Computed values

Task: estimate the PET-OMat-S (machine-learned potential) result for the magnesium lead tin sulfide MgPb₃Sn₂S₆ (P3m1).
Answer: mean atomic volume 24.8 Å3/atom

Q: What does rVV10 give for XeC2O4F2 (C2/m)?
A: The electron effective mass m* is 2.28 m₀.

Task: estimate the HSE result for intermetallic Au₃NiIn₂ (P3m1) (remark: doubtful: it includes the strain energy of another functional's geometry).
Answer: formation energy 0.03 eV per atom

Q: What does DD-RSH-CAM give for CS2 (Pnma) (at 0.5 GPa)?
A: The theoretical minimum vertical band gap is 5.632 eV.